ordered Hf0.75Zr0.25C [P-6m2] by TM -> formation energy from the elements -0.9 eV/atom
BiFTe [P3m1] by rVV10 -> formation energy from the elements -1.2 eV/atom